DFT results

1. Al2Os [I4/mmm, #139], -1% equibiaxial strain in (110): GGA-PBEsol relative change in the (110) interplanar spacing 0.489 %
2. B11 CuTi, -1.2% equibiaxial strain in (110): GGA-PBEsol relative change in the (110) interplanar spacing 0.873 %
3. OsO2 [P42/mnm, #136], -4.5% equibiaxial strain in (110): GGA-PBEsol relative change in the (110) interplanar spacing 2.650 %
4. B2NP [I-42d, #122], +1.5% equibiaxial strain in (110): GGA-PBEsol relative change in the (110) interplanar spacing -0.399 %
5. ZnMgO2 [P4/mmm, #123], +2.4% equibiaxial strain in (110): GGA-PBEsol relative change in the (110) interplanar spacing -1.960 %